Simulation summary

Within MACE-MPA-0+D3(BJ) (machine-learned potential), Cu$_{2}$CdO$_{4}$ (I4$_{1}$/a, tetragonal) is found to have a bulk elastic modulus of 128 GPa.